{"compound": "Ge dangling bond (backed by three O) with As in place of the Ge near the interface of GeO2 on Ge(001)", "system": "within non-crystalline GeO₂, 3.6 Å from interface no. 2", "method": "HSE", "remark": "one site in one model", "total spin magnetisation in charge state 0 [Bohr magnetons]": 0.00, "minimum bond length at the As atom (As–O bond), charge state 0 [Å]": 1.758, "q_IAO(As), charge state 0 [e]": 1.30}
{"compound": "F-decorated V_O near the interface between the (001) face of monoclinic HfO₂ and amorphous SiO₂", "system": "within non-crystalline SiO₂, 6.2 Å from interface no. 1", "method": "r²SCAN", "remark": "one site in one model; includes a wider rearrangement of the stack; not checked against measurements", "binding energy (positive if bound) relative to interstitial F 4.7 Å into the amorphous SiO2 (Fermi level at the VBM of monoclinic HfO2) [eV]": 4.21}
{"compound": "amorphous indium-gallium oxide (3:1 In:Ga)", "system": "In atom (bonded to 6 O; 2.63 Å from the defect) at interstitial H (charge +1; as a hydroxyl; nearest metals Ga at 2.4 Å, In at 2.6 Å, In at 2.7 Å, In at 3.4 Å and In at 3.6 Å)", "method": "r²SCAN", "remark": "not checked against measurements; a learned potential made the glass; without the cell's charged background, about 0.2 eV higher per unit of positive charge; with the core hole its sign may differ", "In 1s XPS binding energy shift (initial-state approximation) referenced to the mean of all In sites in the defect-free film [eV]": 0.05, "initial-state In 1s core-level binding energy shift relative to the same atom in the defect-free structure [eV]": 0.47}
{"compound": "one Cl atom on a free-standing hexagonal BN monolayer with one N atom and its three nearest neighbours removed and each of the 6 pore-edge atoms saturated by one H", "system": "at the transition state for permeation", "method": "rev-vdW-DF2 on r²SCAN+rVV10 geometries", "total m_spin [Bohr magnetons]": 1}
{"compound": "aqueous cleavage of the Zn-O bond of Zn(OH)(H2O)2-OIn(OH)2(H2O) (a cluster model of an oxide of In, Ga, Zn or Sn, such as IGZO or ITO) by water", "system": "neat H₂O, hydrolytic route, 3 added explicit H₂O", "method": "PBE0-D3(BJ)/SMD//B3LYP-D4", "remark": "this method missed its lab check; the metal has fewer neighbors than in many solids, so may react far more easily than its film; the metal may hold too few waters; ωB97M-V's barriers on metals are below measured ones; forms with a further bridge, which can be much lower, were left out", "Gibbs free energy barrier at 25 °C (largest rise from the reactants or any preceding minimum) [kJ mol⁻¹]": 42.1, "log₁₀(k_TST/s⁻¹) per bond (pure H₂O, 25 °C)": 5.4}
{"compound": "DMATMS on bare TiC(100)", "system": "molecular adsorbate, areal density 0.82 nm⁻²", "method": "rev-vdW-DF2", "shortest N_ads–Ti_surf bond distance [Å]": 2.59}
{"compound": "amorphous indium-zinc oxide (1:3 In:Zn)", "system": "In atom (bonded to 5 O at 2.11 to 2.19 Å), undefected host, quenched structure no. 6", "method": "HSE06 on r²SCAN geometries", "remark": "such values missed their lab check, which had only other elements; a learned potential made the glass", "C_Q (e²qQ/h) of ¹¹⁵In [MHz]": 240}
{"compound": "gallium arsenide", "space_group": "F-43m, cubic", "system": "Zn_i at the As core of the Lomer edge dislocation, Burgers vector 1/2⟨110⟩, line along ⟨110⟩, glide plane (001), core structure: 5/7 ring, one defect per 16.0 Å of line", "method": "r²SCAN", "remark": "this method missed its lab check in Si; may be much too strong, as the cell's other dislocations add to the shear; the crystal between the cell's cores is strongly sheared", "binding energy to the dislocation (positive = attractive) at a Fermi level 0.24 eV above the VBM [eV]": 0.80, "binding energy to the dislocation (positive = attractive) at a Fermi level 0.37 eV above the VBM [eV]": 1.06}
{"compound": "bare Rh(111)", "system": "ordered monolayer of the alkyne C8H6 (R-C≡CH → RCC* + ½ H2, R = phenyl), 4.02 molecules per nm², 2 per cell", "method": "BEEF-vdW on rev-vdW-DF2 geometries", "remark": "this kind of calculation missed its lab check; such changes were mostly too negative", "change in work function after coating (Δφ) [eV]": -1.29}
{"compound": "amorphous 1:4:1 indium-gallium-zinc oxide", "system": "O atom (bonded to 2 Ga and 1 Zn at 1.84 to 1.97 Å), undefected host, quenched structure no. 8", "method": "r²SCAN", "remark": "such values missed their lab check; a learned potential made the glass; the sign means little, as η is near 1", "¹⁷O quadrupolar coupling constant C_Q [MHz]": -4.77, "electric field gradient asymmetry parameter": 0.99}
{"compound": "amorphous indium-gallium oxide (2:1 In:Ga)", "system": "O atom (bonded to 3 In and 1 Ga; 3.73 Å from the defect) at interstitial H (charge +1; as a hydroxyl; nearest metals In at 2.5 Å, In at 2.7 Å, Ga at 2.7 Å, In at 2.7 Å and In at 2.9 Å)", "method": "r²SCAN", "remark": "such values missed their lab check; a learned potential made the glass", "¹⁷O quadrupolar coupling constant C_Q [MHz]": 2.67, "electric field gradient asymmetry parameter": 0.48}
{"compound": "(101)-oriented alpha-cristobalite SiO₂ with 4.9 Q3 Si-OH surface sites per nm²", "system": "band of the Si-O stretch of OH bonded to Hf and Si (one mode per cell) at the reacting site after the step O-SiMe3* + HfCl4 → O-HfCl3* + SiMe3Cl (earlier: SiMe3(NMe2) binds at O-H and loses NMe2 as HNMe2), in-plane cell area of 1.6 nm²", "method": "rev-vdW-DF2", "remark": "such values missed their lab check in r2SCAN+rVV10; the product may have lower forms; less sure, as it couples to atoms that were held", "vibrational frequency in the harmonic approximation [cm^-1]": 799}